HfZr4TiN6 in P4mm, substitutional carbon on the nitrogen site (CN) (site 6 of 6), site fraction 1/24
functional: HSE12s
N(E) within ~0.4 eV of EF: 0.293 states/eV per atom

L10 TaIr
functional: HSE06 hybrid DFT
N(E) within ~0.4 eV of EF: 0.613 states/eV per atom

Au4In3SnSb4 in Cm
functional: DFT (PBEsol)
N(E) within ~0.4 eV of EF: 0.359 states/eV per atom

Sr2Pt4CuAl3 in P-4m2, substitutional gallium on the aluminum site (GaAl) (4-fold site), site fraction 1/12
functional: r2SCAN meta-GGA
N(E) within ~0.4 eV of EF: 0.425 states/eV per atom

Zn4Al3 in P63/m, neutral Zn-on-Al antisite, 28-atom cell
functional: DFT-LDA
N(E) within ~0.4 eV of EF: 0.345 states/eV per atom

TiAl3N4 in I4/mmm, substitutional lead on the titanium site (PbTi), 20% Pb-doped
functional: HSE06 hybrid DFT
N(E) within ~0.4 eV of EF: 0.145 states/eV per atom

CaZnGe in P31m, neutral zinc vacancy (VZn), supercell size: 27 atoms
functional: r2SCAN meta-GGA
N(E) within ~0.4 eV of EF: 0.282 states/eV per atom

IrAgCu6 in P4/mmm
functional: TM
N(E) within ~0.4 eV of EF: 0.615 states/eV per atom

Pd6S in P-31c, substitutional tin on the palladium site (SnPd), site fraction 1/36
functional: HSE06 hybrid DFT
N(E) within ~0.4 eV of EF: 0.376 states/eV per atom

Y4InS2 in P21/m, Sn substituting for In, 1 in 4
functional: AM05
N(E) within ~0.4 eV of EF: 0.647 states/eV per atom

nickel monosilicide in Pmmn, substitutional cobalt on the silicon site (CoSi), 6.25% Co-doped
functional: r2SCAN meta-GGA
N(E) within ~0.4 eV of EF: 0.229 states/eV per atom
spin polarization ratio near the Fermi energy: -9.28 %
total spin moment ms of the cell: 1.777 μ_B
maximum local spin moment: 1.459 μ_B

Mg2LaSi2 in P4/mmm, neutral silicon antisite on the magnesium site (SiMg), supercell size: 40 atoms
functional: optB88-vdW
N(E) within ~0.4 eV of EF: 0.332 states/eV per atom

Ni5GeSi in P4/mmm, substitutional bismuth on the germanium site (BiGe), site fraction 1/4
functional: mBEEF
N(E) within ~0.4 eV of EF: 0.391 states/eV per atom

La4Pt in I4/m, neutral lanthanum vacancy (VLa), supercell size: 25 atoms
functional: r2SCAN+SOC
N(E) within ~0.4 eV of EF: 1.236 states/eV per atom

Zr5Mo in P-1
functional: DFT (PBEsol)
N(E) within ~0.4 eV of EF: 1.314 states/eV per atom

HfIrAl5 in P4/mmm
functional: HSE06 hybrid DFT
N(E) within ~0.4 eV of EF: 0.262 states/eV per atom

SrCa3Mg4 in P4/mmm, Zr substituting for Ca (site 1 of 3), 16.7% Zr
functional: optB88-vdW
N(E) within ~0.4 eV of EF: 0.850 states/eV per atom

Y3Au4Si4 in Immm, neutral silicon antisite on the gold site (SiAu) (4-fold site), supercell size: 33 atoms
functional: r2SCAN meta-GGA
N(E) within ~0.4 eV of EF: 0.304 states/eV per atom

ordered Hf0.5Ti0.5Zn in Fm-3m, substitutional indium on the zinc site (InZn), site fraction 1/16
functional: DFT (PBEsol)
N(E) within ~0.4 eV of EF: 0.643 states/eV per atom

2H-tantalum(IV) sulfide in P6_3/mmc, substitutional arsenic on the tantalum site (AsTa), site fraction 1/8
functional: r2SCAN+D3(BJ)
remark: doubtful: the cells may differ in a second way, such as a distortion that only some of them made, so their differences needn't come from the stated change
N(E) within ~0.4 eV of EF: 0.444 states/eV per atom

CoPt3Se6 in R-3
functional: vdW-DF-C09
N(E) within ~0.4 eV of EF: 0.539 states/eV per atom

Nb2RhAl3 in P6_3/mmc, neutral aluminum vacancy (VAl), supercell size: 36 atoms
functional: r2SCAN meta-GGA
N(E) within ~0.4 eV of EF: 0.631 states/eV per atom

Pd3Au4AgSn8 in P-3m1
functional: r2SCAN+SOC
N(E) within ~0.4 eV of EF: 0.355 states/eV per atom

Mn2FeCoN4 in I-4, substitutional nickel on the manganese site (NiMn) (site 1 of 2), site fraction 1/8
functional: DFT (PBEsol)
N(E) within ~0.4 eV of EF: 0.750 states/eV per atom